First-principles data

crystal  symmetry  system  theory  strain along the (0001) plane normal [%]
La2MgIn9  P-3m1  -3% biaxial strain in the (0001) plane  r²SCAN  1.711
WMoO4  P-6m2  -3% biaxial strain in the (0001) plane  PBE+D3(BJ)  1.023
CdMn4S5  R-3m  -0.75% biaxial strain in the (0001) plane  PBEsol  0.701
Na2LiF3  P-3m1  -2% biaxial strain in the (0001) plane  PBE  1.151
AlBN2  P3m1  -3% biaxial strain in the (0001) plane  r²SCAN  0.756
ScInGa2O6  R3  -1.5% biaxial strain in the (0001) plane  PBEsol  1.354
Pb2ZrTiO6  R3m  -0.8% biaxial strain in the (0001) plane  PBEsol  0.656
FeCoSi  P-3m1  +1.2% biaxial strain in the (0001) plane  PBE  -0.706